Computed values

We ran r2SCAN+rVV10 on a cluster of 5 Cu atoms on Si(100)-(2×1) whose dimers each bear one OH group and one H atom, with the OH groups confined to one side of the row (putative global minimum, unreacted with the surface) (remark: this method missed its lab check; an atom lies within the surface; may include a change of the surface itself; includes the cost of raising sunken adatoms to the surface; rests on an intact structure that is metastable against reacting with the surface) and found that its energy required to detach a single atom from the cluster onto the bare surface as an isolated adatom is 0.77 eV.